Task: estimate the r²SCAN+rVV10 result for Ga₃Te₂ in P3m1, #156.
Answer: volume 28.7 Å³/atom

Task: estimate the r²SCAN+rVV10 result for AlMn₃As₃ in Cmcm, #63.
Answer: volume 17.5 Å³/atom

Q: What does r²SCAN+rVV10 give for BeZnMgS₃ in Cm, #8?
A: The volume is 17.0 Å³/atom.

Task: estimate the r2SCAN result for ordered CrSn₀.₅Ge₀.₅ in Pmc2₁, #26.
Answer: volume 17.9 Å³/atom